formula	system	theory	remark	Arrhenius activation energy of the reaction from the adsorbed state (250 °C) [eV]	log10 of the rate constant of the reaction from the adsorbed state in s⁻¹ (250 °C)
amorphous SiO2 with 4.1×10¹⁴ OH/cm²	reaction O-H* + MoCp2H2 → O-MoH(C5H5)2* + H2 (MoCp2H2 = bis(cyclopentadienyl)dihydridomolybdenum), in-plane cell area 1.45 nm², pressure of the gas 10 Pa	transition-state theory on HSE06-D3(BJ)//r2SCAN+rVV10	r2SCAN+rVV10 missed its lab check on sticking probabilities; a higher saddle may lie on the way; one patch of a glass that a learned potential made; the adsorbed and transition states count from slightly different forms of the surface; the reference surface relaxed to a lower form; the slab has a lower form; the surface rearranged as it relaxed	1.55	-1.9